First-principles data

Within rev-vdW-DF2, BH2N(C(CH3)(NCH3))(CH3) adsorbed at the (111) facet of Rh is found to have a minimum adsorbate–surface B–Rh distance of 2.10 Å, a minimum adsorbate–surface H–Rh distance of 1.70 Å, a minimum adsorbate–surface N–Rh distance of 2.08 Å, a maximum B–H bond distance in the adsorbate of 1.40 Å, a B–N bond length in the adsorbate of 1.51 Å and a maximum N–C bond distance in the adsorbate of 1.48 Å.